At the VASP (r²SCAN) level, Si with 5×10¹⁶ cm⁻³ Ga at +0.27% strain shows a binding energy of 44.0 meV, a rms radius of 2.52 nm and a freeze-out temperature of 144 K.